When PdNiGeSi (Pmm2) is calculated with MS2, the DOS within ~0.4 eV of EF is 0.276 states/eV per atom.

We ran BLYP+D3(BJ) on a tellurium-for-bromine substitution (Te(Br)) in CdI2-type magnesium dibromide (under -0.5% of biaxial strain in the (0001) plane, 1 in 18) (remark: doubtful: it includes the strain energy of another functional's geometry) and found that its ΔE_sub is 3.60 eV.

When B2 PdCu(110) (Pm3̄m) (14.7 Å film) is calculated with DFT-LDA (remark: doubtful), the DOS within ~0.2 eV of EF is 0.740 states/eV per atom.

When a neutral vacant palladium site (Vac(Pd)) (10-fold site) in Pd₆AlBBi (P6̄) (27-atom cell, from the pure elements) is calculated with MACE-MPA-0 (machine-learned potential), the energy of formation is 1.21 eV.